DFT results

| Formula | System | Functional | Remark | d_O-Si [Å] | Surface–adsorbate O–Hf bond length [Å] |
|---|---|---|---|---|---|
| α-quartz SiO2(10-10) with 7.6 vicinal silanols per nm² | surface O atom (bonded to Si, and to Hf of the adsorbate; 0.5 Å below the adsorbate-free surface's top heavy atom) beside the adsorbed product of the step O-H* + HfCl4 → O-HfCl3* + HCl, 0.76 nm⁻² coverage | r2SCAN+rVV10 | the product may have lower forms | 1.60 | 1.94 |